Computed values

Formula, Space group, Case, Functional, Remark, Result
NbMoWPt2Si6, P1, -, optB88-vdW, "doubtful: the average over energy may be far from the value at the Fermi level itself, and can even change the other way", average DOS within approximately ±0.4 eV of the Fermi level 0.468 states/eV per atom
CoW, Pm-3m, -, hybrid DFT (HSE06), not the ground state; doubtful: it includes the strain energy of another functional's geometry, heat of formation 0.16 eV per atom
BeMnS2, I-42d, at p = 1.5 GPa, hybrid DFT (HSE06), -, calculated band gap 3.85 eV
CaMg2Ir, Cmcm, +1% equibiaxial strain in (001), DFT (r2SCAN), -, average DOS within approximately ±0.2 eV of the Fermi level 0.388 states/eV per atom; E_strained − E_unstrained 1.235 meV/atom; average in-plane stress (σ_xx + σ_yy)/2 (tensile > 0) 0.915 GPa